First-principles data

Sc₂Ir₅Sb (Pbam, no. 55) by DFT-r2SCAN -> Vzz(Sc) -1.53 ×10²¹ V/m², ηQ(Sc) 0.23, modulus of the scandium nuclear quadrupole coupling e²Qq/h 8.12 MHz, highest ν_NQR(Sc) 1.73 MHz, Vzz(Sb) -9.11 ×10²¹ V/m², ηQ(Sb) 0.60
La₃PdSi₂ (Pnma, no. 62) by DFT-r2SCAN -> Vzz(Pd) 21.4 ×10²¹ V/m², ηQ(Pd) 0.24, modulus of the palladium nuclear quadrupole coupling e²Qq/h 341 MHz, highest ν_NQR(Pd) 101 MHz